Simulation summary

Compound, Symmetry, System, Functional, Remark, Result, observed
Ni6HfGe4, P-6m2, -, PET-OMat-S (machine-learned potential), without LO-TO splitting, top optical phonon 302 cm⁻¹, -
Li3GaTe4, I-42m, -, vdW-DF-cx, -, density of states within about 0.2 eV of the Fermi level 0.478 states/eV per atom, -
CoNi4Fe3, I4/mmm, lattice fixed to that of CoPt4Fe3, rev-vdW-DF2, doubtful, density of states within about 0.4 eV of the Fermi level 1.036 states/eV per atom; spin polarisation near the Fermi level -65.42 %; largest spin moment on one atom 2.901 μB, -
BaMgAg2Au3, C2, -, LDA, doubtful: it includes the strain energy of another functional's geometry, energy of formation -0.41 eV per atom, -
Ir3Co4Ag, Cm, -, PBEsol, -, lattice constant a 9.788 Å; lattice constant b 2.662 Å; lattice constant c 8.961 Å; density 15.02 g/cm³; mean distance to the nearest neighbour 2.483 Å; β of the conventional cell 119.4 °, -
Ba3SrNb2O9, P-3m1, -1.2% uniaxial strain along [11-20], B3PW91, -, calculated smallest direct gap 4.845 eV, -
Heusler MnCo2Si, Fm-3m, (001) in-plane biaxial strain of +1.2%, LDA, -, "density of states within about 0.2 eV of the Fermi level 0.378 states/eV per atom; mean Fermi velocity 4.315 10⁵ m/s; spin polarisation near the Fermi level 55.54 %; largest spin moment on one atom 2.862 μB; energy relative to the unstrained cell 3.282 meV/atom; mean in-plane stress, positive in tension 4.090 GPa", "unstrained MnCo2Si (Heusler, Fm-3m): ordered moment = 3.57 μB (for Mn)"
RbAlP, C2/m, "+1.6% strain along [010], no Poisson relaxation", r2SCAN, -, mean electron mass 0.48 electron masses, -